First-principles data

When LiRaPt2Al2 (0001) in #194 (another cut) is calculated with r2SCAN+rVV10, the surface energy is 1.03 J/m². When Zn2GaSe3Br in P1 is calculated with r2SCAN+rVV10, the calculated Eg^dir is 2.23 eV. We ran r2SCAN+rVV10 on the (110) facet of NiSi2 (nickel disilicide) in #225 (no spin) and found that its surface energy is 1.44 J/m². When KAs4O6I in #191 is calculated with G0W0 with the Bethe-Salpeter equation (from r2SCAN), the G0W0-BSE energy of the first direct exciton is 4.61 eV and the calculated excitonic binding energy entering the optical bandgap is 0.50 eV. We ran DFT-r2SCAN on RaNiSi in #12 and found that its net magnetization is 0.00 μB per atom. We ran VASP (PBEsol with hybrid band edges) on 1000 °C-grown ZnTe + 35% CdTe alloy (anion share 0.6, As dopant at 10^17.8 atoms/cm³) and found that its log₁₀ of the valence-band hole concentration in cm⁻³ is 17.70, its acceptor energy level is 0.0577 eV, its decimal logarithm of the compensation charge density in cm⁻³ is 15.13 and its supersaturation expressed as a chemical potential difference is -0.510 eV. We ran VASP (PBE) on the charge-neutral SV centre in cubic (3C) SiC subjected to (−1.4, +0.4, +1)% strain and found that its axial zero-field splitting (ZFS) constant D is 1671 MHz and its non-axial zero-field splitting parameter E is 45.1 MHz. When Ca3Ir (310) in #221 is calculated with DFT-PBE, the surface energy is 0.14 J/m². When TmCu2In in #225 is calculated with DFT-r2SCAN, the E_f is -0.38 eV/atom. When NiAs-type PtPb is calculated with DFT-r2SCAN, the density is 14.97 g/cm^3, the ΔE vs. competing phases is -59 meV/atom, the cohesive energy is 4.56 eV/atom and the N(EF) is 0.47 per eV per atom. We ran our DFT code (PBEsol) on HfO2: monoclinic HfO2 with 1 O and 2 Ta added, and 2 Hf removed, in charge state +1, structure c6e270 and found that its energy relative to the starting structure is -1.79 eV. When CuNbCl6 in #8 is calculated with r2SCAN+rVV10, the density is 3.23 g/cm^3, the ΔE vs. competing phases is 1 meV/atom and the cohesive energy is 3.69 eV/atom.